Simulation summary

Calculations on As-site Au in CdAs₂ (I4₁22) (1/16 substitution) with SCAN+rVV10 (remark: doubtful: it includes the strain energy of another functional's geometry) yield a substitution energy E_sub of 1.2 eV.
With PET-OMat-S (machine-learned potential), we obtain for Se-site I (next to 6 Ge) in Sn₂Ge₅Se₂Te₅ (Cm) (1/6 substitution) a substitution energy E_sub of 0.4 eV.
With optPBE-vdW, we obtain for Rh-site Ir in a sheet of RhSbS₃ (1/8 substitution) (remark: doubtful: it includes the strain energy of another functional's geometry) a substitution energy E_sub of 0.4 eV.
Calculations on Si-site In (site 2 of 2) in Pd₂Si (P31m) (1/9 substitution) with LDA (remark: doubtful: it includes the strain energy of another functional's geometry) yield a substitution energy E_sub of 0.8 eV.
Calculations on Nb-site Cu in Nb₃S₄ (P6₃/m) (1/12 substitution) with r2SCAN yield a substitution energy E_sub of 2.3 eV.
Calculations on Sb-site As (site 2 of 3) in SbS (P3̄m1) (1/24 substitution) with MACE-MPA-0+D3(BJ) (machine-learned potential) yield a substitution energy E_sub of 0.5 eV.
Calculations on Al-site Cu in Co₂AlSi₂ (P3̄m1) (1/6 substitution) with HSE06 (remark: doubtful: it includes the strain energy of another functional's geometry) yield a substitution energy E_sub of 1.7 eV.
With r²SCAN+D4, we obtain for Sr substituting for K (9-fold site) in K2HZnSbS4 (P-1) (1 in 8) (remark: doubtful: a missing or small moment may come from starting with too little spin, or none) a substitution energy E_sub of -0.4 eV.